DFT results

compound, symmetry, system, functional, remark, result
Al6MoTi, P-1, -, DFT-PBE, -, electronic density of states near the Fermi level (within about 0.4 eV) 0.325 states/eV per atom
Sn2Zr3Ta3, Pmm2, -, LAK, -, electronic density of states near the Fermi level (within about 0.4 eV) 1.083 states/eV per atom
LiAg3, Fmmm, -, DFT (LDA), -, electronic density of states near the Fermi level (within about 0.4 eV) 0.280 states/eV per atom
Al2TiZrSb2, F222, "substitutional As impurity at the Sb site, 8.33% As substitution", LAK, -, electronic density of states near the Fermi level (within about 0.4 eV) 0.406 states/eV per atom
Y3LaSe4, Pm-3m, -, DFT-r2SCAN, -, electronic density of states near the Fermi level (within about 0.4 eV) 0.508 states/eV per atom; Voigt–Reuss–Hill shear modulus 32.91 GPa; E_VRH 87.01 GPa; single-crystal elastic constant C11 201.1 GPa; single-crystal elastic constant C12 21.68 GPa; single-crystal elastic constant C44 14.20 GPa
Au2InSnBi2, R3m, -, revPBE, -, electronic density of states near the Fermi level (within about 0.4 eV) 0.453 states/eV per atom
AlNi2Ti, Fm-3m, "neutral Ni vacancy defect, 32-atom simulation cell", DFT-r2SCAN, -, electronic density of states near the Fermi level (within about 0.4 eV) 0.746 states/eV per atom
Hf3P2, Pnma, "neutral Hf vacancy defect (site 1 of 3), 40-atom simulation cell", DFT-r2SCAN, -, electronic density of states near the Fermi level (within about 0.4 eV) 0.423 states/eV per atom
W, Im-3m, "substitutional Nb atom, 3.12% Nb substitution", DFT-r2SCAN, -, electronic density of states near the Fermi level (within about 0.4 eV) 0.396 states/eV per atom
Sb4As3Br3, P-1, -, PBE+D3(BJ), -, electronic density of states near the Fermi level (within about 0.4 eV) 0.208 states/eV per atom
Sn6Ge3Si5, Cm, "substitutional Sb impurity at the Sn site (site 2 of 6), 8.33% Sb substitution", DFT-r2SCAN, -, electronic density of states near the Fermi level (within about 0.4 eV) 0.140 states/eV per atom
YRu2Si2, I4/mmm, "Sb substituting for Si, 1 in 10", DFT-r2SCAN, -, electronic density of states near the Fermi level (within about 0.4 eV) 0.451 states/eV per atom
GaAu2Li4As, Cm, -, DFT-PBEsol, -, electronic density of states near the Fermi level (within about 0.4 eV) 0.234 states/eV per atom
Mo2TiHfSi4, C2/m, "neutral B in an interstitial position, 32-atom simulation cell", DFT-r2SCAN, -, electronic density of states near the Fermi level (within about 0.4 eV) 0.347 states/eV per atom
fcc Al, -, "neutral N in an interstitial position, 27-atom simulation cell", DFT-r2SCAN, doubtful, electronic density of states near the Fermi level (within about 0.4 eV) 0.344 states/eV per atom
Nb2CSn MAX phase, -, "neutral Sn vacancy defect, 32-atom simulation cell", r2SCAN+rVV10, -, electronic density of states near the Fermi level (within about 0.4 eV) 0.474 states/eV per atom
3C-Ag, -, "neutral monovacancy, 27-atom simulation cell", DFT-PBE, "doubtful: the k-mesh, or the interpolation on it, may be too coarse", electronic density of states near the Fermi level (within about 0.4 eV) 0.333 states/eV per atom
Sr5Si2Se, P4/mmm, "substitutional La impurity at the Sr site (4-fold site), 5% La substitution", DFT-PBEsol, -, electronic density of states near the Fermi level (within about 0.4 eV) 0.658 states/eV per atom
Nb2TaN3, Amm2, -, PW91, -, electronic density of states near the Fermi level (within about 0.4 eV) 0.108 states/eV per atom
NbC, I4/mmm, at a (001) biaxial strain of +1.6%, DFT-PBE, -, electronic density of states near the Fermi level (within about 0.4 eV) 0.375 states/eV per atom
InAlNSb, R3m, "Ge substituting for Sb, 1 in 7", DFT-PBE, -, electronic density of states near the Fermi level (within about 0.4 eV) 0.243 states/eV per atom
NbO, Pm-3m, "substitutional Sb impurity at the Nb site, 8.33% Sb substitution", LAK, -, electronic density of states near the Fermi level (within about 0.4 eV) 0.329 states/eV per atom
MoW2NbSe8, Pmm2, "substitutional Sb impurity at the Se site (next to 2 Nb and 1 W), 12.5% Sb substitution", DFT (LDA), "doubtful: the average over energy may be far from the value at the Fermi level itself, and can even change the other way", electronic density of states near the Fermi level (within about 0.4 eV) 0.280 states/eV per atom
SnAg6Sb, Pmm2, "neutral Ag vacancy defect (site 1 of 4), 32-atom simulation cell", AM05, -, electronic density of states near the Fermi level (within about 0.4 eV) 0.284 states/eV per atom